Calculated properties

tetragonal ScInAl2N4 [#123]
functional: r2SCAN
bulk modulus B: 227 GPa

cubic TiO2 [#227], -1.2% (001) biaxial strain
functional: PBEsol
energy difference ΔE with respect to the unstrained lattice: 1.446 meV/atom
mean in-plane normal stress in the tension-positive convention: -0.741 GPa

tetragonal Na5NiSO2 [#123], -1% (100) biaxial strain
functional: PBE
near-Fermi-level density of states (DOS, window half-width ≈ 0.2 eV): 0.612 states/eV per atom
spin polarization ratio near the Fermi energy: -100 %
highest spin magnetic moment among all atomic sites: 0.753 μB

hexagonal Y4As2S3 [#187]
functional: PBEsol
lowest zone-centre optic mode frequency (negative when imaginary): 35.53 cm-1